Calculated properties

compound & method & remark & computed gap with tail states [eV] \\
\hline
glassy silicon aluminum strontium oxynitride (Si0.49Al0.39Sr0.12O1.467N0.145) & r²SCAN & a learned potential made the glass & 3.754 \\
glassy silicon magnesium titanium oxynitride (Si0.54Mg0.4Ti0.06O1.067N0.356) & HSE & a learned potential made the glass & 3.760 \\
glassy silicon aluminum yttrium oxynitride (Si0.49Al0.33Y0.18O1.544N0.134) & HSE & a learned potential made the glass & 4.728 \\
glassy silicon aluminum yttrium oxynitride (Si0.42Al0.35Y0.23O1.443N0.178) & HSE & a learned potential made the glass & 4.828 \\